Calculated properties

compound	space group	functional	remark	energy of formation [eV/atom]
CaZrTeO6	P312	DFT (r2SCAN)	-	-2.6
Hg3AsI3	Pm, No. 6	hybrid DFT (HSE06)	doubtful: it includes the strain energy of another functional's geometry	-0.3
ZnNiPd6	P4/mmm	MACE-MPA-0 (machine-learned potential)	-	-0.1
Ni4AgCu	Amm2	vdW-DF-C09	doubtful: it includes the strain energy of another functional's geometry	0.2
Ba2LaNbO6	C2/m	SevenNet-0+D3(BJ) (machine-learned potential)	-	-3.1
Ag2HgSbTe4	I-42m, No. 121	MACE-MPA-0 (machine-learned potential)	-	-0.1
Mn16GaGe	C2/m, No. 12	PET-OMat-S (machine-learned potential)	-	0.0
BSe	F-43m	RPA@r2SCAN	-	0.9
CaMnO2	P4/mmm, No. 123	DFT (r2SCAN)	not the ground state	-2.5
W6AgSe8	R-3	DFT (r2SCAN)	-	-0.3
LaAg2Pb2	I4/mmm	DFT (PBEsol)	-	-0.2
Ti3Cu4SiGe	P-62m, No. 189	DFT (r2SCAN)	-	-0.4